DFT results

PBEsol predicts that the [1-11]-oriented step edge on the (110) face of cubic NiAl [Pm-3m, No. 221] (unreconstructed, one layer high) (remark: the same calculation in r2SCAN+rVV10 missed its lab check) has a step energy per unit length normalized to that of the step along [001] of 1.37 and a line energy of an isolated step (extrapolated from terraces 5.8 to 12.9 Å wide) of 136.5 meV/Å.
PBEsol predicts that wurtzite GaN with Sc on 33.3% of the cation sites ((0001) film at -2% biaxial strain, one quasi-random Ga32Sc16N48 cell) (remark: not checked against measurements) has a lattice parameter a of 3.233 angstrom and a c-axis lattice parameter of 5.299 angstrom.
r²SCAN+rVV10 gives N2 adsorbed at the hydroxylated (001) surface of anatase TiO2, with a terminal OH density of 4.7 nm⁻² (coverage 0.78 per nm², intact) (remark: not checked against measurements; the real surface's reconstruction is left out) an E_ads (negative for stable adsorption) of -0.18 eV.
r²SCAN+rVV10 predicts that wurtzite Al0.75Sc0.25N with Zn on 18.8% of the cation sites and compensating vacancies on 6.25% of the N sites (stress-free, one quasi-random Al27Sc12Zn9N45 cell) has a V/N_cation of 23.42 Å^3, a ratio of the c to the a lattice parameter of 1.546 and a mean wurtzite u value of 0.4009.
r²SCAN + spin-orbit coupling predicts that tetragonal Pt3Ga [P4/mbm, No. 127] (r2SCAN structure) has a ρλ along the a axis at constant λ of 14.9 ×10⁻¹⁶ Ω m², a ρ₀λ product along c (constant mean free path approximation) of 21.3 ×10⁻¹⁶ Ω m² and a product of bulk resistivity and electron mean free path ρ_0λ (constant λ, conductivity averaged over directions) of 16.5 ×10⁻¹⁶ Ω m².
a collision-limit estimate on ωB97M-V//PBE0-D3(BJ) gives the gas-phase reaction Sr(OtBu)2 → Sr(OtBu) + OtBu (remark: not checked against measurements) a log10 of an upper bound on the high-pressure rate constant in s⁻¹ at 200 °C of -25.4, a log10 of an upper bound on the high-pressure rate constant in s⁻¹ at 300 °C of -17.8 and a log10 of an upper bound on the high-pressure rate constant in s⁻¹ at 400 °C of -12.4.
r²SCAN+rVV10 predicts that a Cl atom (in Cl3HHfInO2; bonded to Hf; accepting 2 H bonds from O) of the adsorbed product of the step In-O-H* + HfCl4 → In-O-HfCl3* + HCl (earlier: InMe3 binds at O-H and loses Me as CH4, then H2O replaces the grafted group's Me with OH, releasing CH4 (twice)) on α-cristobalite SiO2(101) slab with single (Q3) silanols at a coverage of 4.9 nm⁻² (coverage 0.61 per nm²) (remark: the product may have lower forms) has an internuclear distance of the chlorine-hafnium bond of 2.52 angstrom, a shortest HB length r_HB (H to acceptor, accepted from O–H) of 2.10 angstrom and a perpendicular height above the outermost heavy atom of the adsorbate-free substrate of 1.8 angstrom.
transition-state theory on optB88-vdW//r²SCAN+rVV10 predicts that the reaction RuCp2 → C10H9Ru* + H* (by C-H scission, on the surface's metal atoms; RuCp2 = bis(cyclopentadienyl)ruthenium) at a full inhibitor layer of aniline (bound by aniline → C6H6N* + ½ H2; 4.5 per nm²) on pristine (100) surface of TiN (1.78 nm² cell, gas at 10 Pa) (remark: not checked against measurements; from a constrained structure, not a true saddle; with estimated vibrations) has a log10 γ (γ = reaction probability per collision) at 250 °C of -33.4.
rev-vdW-DF2 predicts that the reaction Cu(Me-amd)* → Cu* + Me-amd* on Cu(111) (Me-amd: N,N'-dimethylacetamidinate) (remark: the saddle has no imaginary mode on a rigid slab) has a copper-nitrogen distance in the activated complex (bond being broken) of 2.87 angstrom, a total net Bader charge of the adsorbed species in the TS geometry of -0.44 e and a ZPE difference between transition state and initial state of -0.02 eV.
optB88-vdW//rev-vdW-DF2 predicts that *RuCl4 + *H → *RuCl3 + *HCl on Ru(0001) (remark: this method puts whole depositions too far uphill) has a reaction energy for separately adsorbed reactants and products of 1.88 eV.
rev-vdW-DF2 gives Ir(MeCp)(cod) adsorbed on Ir(111) precovered with 0.6 (MeCp) per nm² (1.61 nm² cell, cod: 1,5-cyclooctadiene) a longest intra-adsorbate Ir-C bond length of 2.31 angstrom and a longest C–C bond in the adsorbed species of 1.54 angstrom.
r²SCAN on r²SCAN+rVV10 geometries predicts that a surface Al atom (bonded to 3 O, and to Cl of the adsorbate; 0.3 Å above the adsorbate-free surface's top heavy atom) beside intact adsorbed MoOCl4 on bare α-Al2O3(0001) (coverage 0.73 per nm²) (remark: partly dissociated, with a bond stretched by over 18%; a bond of the surface opens) has a ground-state Bader charge of Al of 2.47 e and an atoms-in-molecules (AIM) charge on Al with the core vacancy present and its charge counted of 2.85 e.
transition-state theory on rev-vdW-DF2//r²SCAN+rVV10 gives the reaction N-H* + Hf(OiPr)4 → N-Hf(OiPr)3* + iPrOH (Hf(OiPr)4 = tetraisopropoxohafnium) at a full inhibitor layer of acetylacetone (enol) (bound by Hacac + NH2* → C5H7O2* + NH3; 3.4 per nm²) on amorphous Si3N4 surface with 4.3 NH2 nm⁻² and 4.3 NH nm⁻² (1.16 nm² cell, gas at 10 Pa) (remark: not checked against measurements; crowded by its periodic images; from a constrained structure, not a true saddle; its edge-sharing tetrahedra may be unusually reactive; one patch of a glass that a learned potential made; the slab has a lower form; with estimated vibrations) an Arrhenius activation energy for reaction from the adsorbed state (250 °C) of 5.66 eV and a log k (base 10, k in s⁻¹) for the surface reaction from the adsorbed state at 250 °C of -41.5.
LAK predicts that an N vacancy in a stack of monoclinic HfO2(010) between TiN(001) electrodes with 7.5 more O per nm² (4.4 Å inside the electrode from interface 1, at a site bonded to 6 Ti, 9.4×10¹³ per cm²) (remark: one site in one model; only its sign was checked against measurements) has a ΔΦ_B,n (> 0 when the effective work function increases) of -0.01 eV.
LAK on r²SCAN geometries gives an In atom (neighbours O at 2.11, 2.16, 2.18, 2.20, 2.24 and 2.28 Å; nearest metal Ga at 2.95 Å; 4.35 Å from the defect) at an O vacancy (charge +1; the missing O was bonded to 3 Ga; nearest metals Ga at 1.8 Å, Ga at 2.3 Å, Ga at 2.7 Å, Ga at 2.9 Å and Ga at 3.0 Å) in amorphous InGaO_x (In/Ga = 1/2) (remark: a learned potential made the glass; it may ionize in a larger cell; this form is never the stable one in HSE06) a N_s↑ − N_s↓ in the atom's PAW sphere of 0.003 electrons, a p-electron spin moment of the atom within its PAW sphere of 0.000 electrons and a d-projected spin population within the atomic PAW sphere of 0.000 electrons.
ωB97M-V/SMD//B3LYP-D4 predicts that the aqueous reaction H2O + GeF2(SiH3)2 → GeF2(OH)(SiH3) + SiH4 (undissociated molecules at 1 mol/L in pure water, no explicit solvent) (remark: checked against only a few measurements) has a Gibbs free energy change for the reaction at 25 °C of -40.2 kJ mol⁻¹ and an electronic energy difference ΔE_el (products minus reactants) of -22.5 kJ mol⁻¹.
B2GP-PLYP-D3(BJ)//ωB97X-D3(BJ) predicts that the polar dissociation of an isolated P(SH)2 molecule to P(SH)⁺ and SH⁻ by electron impact (remark: not checked against measurements) has a thermodynamic threshold energy at 0 K of 8.77 eV.
r2SCAN gives a native silicon interstitial (Si_i) in orthorhombic HfSi [Pnma, No. 62] (remark: this method missed its lab check on diffusion in compounds) an a-axis diffusion barrier of 1.11 eV, a Q_a (E_f + E_m), stoichiometric crystal at 300 °C of 5.97 eV, an E_m along b of 1.66 eV, an activation energy Q for diffusion ∥ b, defect formation energy plus migration barrier, stoichiometric compound at 300 °C of 6.52 eV, an activation energy for migration along [001] of 1.66 eV and an activation enthalpy for diffusion parallel to c, ΔH_f + ΔH_m, at stoichiometry and 300 °C of 6.52 eV.
r2SCAN predicts that an O vacancy (charge +1; the missing O was bonded to 2 In and 1 Zn; nearest metals Zn at 2.0 Å, In at 2.0 Å, In at 2.0 Å, In at 3.6 Å and Zn at 3.6 Å) in amorphous In-Zn oxide (In:Zn = 2:1) (remark: not checked against measurements; a learned potential made the glass; the structure isn't a minimum in HSE06; it may ionize in a larger cell; this form is never the stable one in HSE06) has an rms EPR linewidth ΔB_rms (whole pattern, In, Ga and H hyperfine structure) of 414.7 mT, an overall ESR hyperfine broadening from In, Ga and H nuclei (standard deviation σ, single dominant nucleus excluded) of 23.4 mT and a spin delocalization (participation ratio, fraction of the ~170-atom cell) of 0.041.
r2SCAN predicts that a Zn atom (bonded to 5 O at 1.94 to 2.28 Å) in amorphous 4:1:1 indium-gallium-zinc oxide (defect-free, quenched sample 1) (remark: such values missed their lab check; a learned potential made the glass) has a ⁶⁷Zn quadrupole coupling C_Q (eQV_zz/h) of -32.5 MHz and a η_Q of 0.45.
HSE06 on r²SCAN geometries gives a Ga atom (neighbours O at 1.89, 1.92, 1.94 and 2.03 Å; nearest metal Ga at 2.96 Å; 1.88 Å from the defect) with the most spin in its sphere at an O vacancy (charge +1; the missing O was bonded to 3 Ga; nearest metals Ga at 1.6 Å, Ga at 1.8 Å, Ga at 1.9 Å, Ga at 3.3 Å and Zn at 3.5 Å) in amorphous GaZnO_x (Ga/Zn = 2/1) (remark: a learned potential made the glass; it may ionize in a larger cell; this form is never the stable one in HSE06) a N_s↑ − N_s↓ in the atom's PAW sphere of 0.076 electrons, a p-electron spin moment of the atom within its PAW sphere of 0.064 electrons and a d-projected spin population within the atomic PAW sphere of 0.017 electrons.
r2SCAN gives a Zn atom (bonded to 4 O; 2.87 Å from the defect) at interstitial H (charge +1; as a hydroxyl; nearest metals Ga at 2.4 Å, In at 2.7 Å, Ga at 2.8 Å, Zn at 2.9 Å and In at 3.5 Å) in amorphous InGaZnO4 of low density (5.53 g/cm³) (remark: such values missed their lab check; a learned potential made the glass) a ⁶⁷Zn quadrupole coupling C_Q (eQV_zz/h) of 26.3 MHz and a η_Q of 0.33.
PBEsol predicts that a free-standing 1.21 nm thick (100) film of Co [Fm-3m] (7 atomic layers) has a N(E_F) of 1.21 states/(eV atom).
r2SCAN gives Zr on W's site in amorphous W2N (mean over sites) (remark: not checked against measurements; a learned potential made the glass; some hops end in hardly any well; some hops don't start from their lowest state; sites were chosen for an easy hop of the host's atom) a migration energy for exchange with a neighbouring W vacancy of 0.67 eV.
r²SCAN+rVV10 gives the 8-formula-unit anatase TiO2 cell containing 1 substitutional N_O and 1 interstitial H_i (lowest arrangement found, stress-free, space group Cm) (remark: not checked against measurements) a lattice constant along the shortest axis of 3.767 angstrom, a second-largest lattice parameter of 3.794 angstrom, a maximum lattice parameter of 9.552 angstrom, a cell volume per formula unit of 34.13 Å^3 and a largest atomic shift from an ideal position of 0.46 angstrom.
r2SCAN gives an O atom (bonded to 4 In at 2.07 to 2.33 Å) (the lower in coupling of 2 such) in amorphous 10:1:1 indium-gallium-zinc oxide (defect-free, quenched sample 3) (remark: such values missed their lab check; a learned potential made the glass) a NQCC C_Q for ¹⁷O of -3.11 MHz and a η_Q of 0.30.
PBE0-D3(BJ) gives the gas-phase reaction Al2(C2H5)6 → 2 Al(C2H5)3 (remark: not checked against measurements) a heat of dissociation at 298 K of 103.4 kJ mol⁻¹ and a ΔS_reaction (T = 298 K, P = 1 bar) of 221 J/(mol K).
RPBE//rev-vdW-DF2 gives *SiHI → *SiI + *H on the Ni/Si-terminated NiSi(111) facet (remark: not checked against measurements) a reaction energy for separately adsorbed reactants and products of -0.85 eV.
CCSD(T)//ωB97X-D3(BJ) predicts that the gas-phase dissociative ionization e⁻ + FeI → Fe⁺ + I + 2 e⁻ (remark: not checked against measurements; includes a large, rough spin-orbit shift; a ground state's spin is unsure) has a thermodynamic threshold energy at 0 K of 9.97 eV.
LDA predicts that wurtzite BeO alloyed with Mg at 50% of the cation sites (stress-free, one quasi-random Be24Mg24O48 cell, single domain) (remark: not checked against measurements) has a stiffness tensor element c11 of 238 GPa, a stiffness tensor element c12 of 119 GPa, a stiffness tensor element c13 of 121 GPa, a stiffness tensor element c33 of 190 GPa and a stiffness tensor element c44 of 89 GPa.
HSE06 gives diffusion of the O self-interstitial along the (101) twin boundary in monoclinic ZrO2 (charge -2) (remark: not checked against measurements; no finite-size charge correction) an activation energy for migration along [010] of 0.74 eV, an activation energy for migration along [-101] of 0.57 eV and a lowest activation energy for migration along the boundary minus that in the bulk of 0.35 eV.
ωB97M-V//PBE0-D3(BJ) gives the gas-phase reaction Si(OiPr)4 + HF → SiF(OiPr)3 + iPrOH (remark: not checked against measurements; the barrier from the reactants' complex may be much higher) a H_TS − ΣH(separated reactants) at 298 K, one step of 48.1 kJ mol⁻¹, a one-step Gibbs activation energy at 298 K and 1 bar with respect to the free reactants of 93 kJ mol⁻¹, a one-step Gibbs activation energy at 500 K and 1 bar with respect to the free reactants of 123 kJ mol⁻¹ and a one-step Gibbs activation energy at 700 K and 1 bar with respect to the free reactants of 153 kJ mol⁻¹.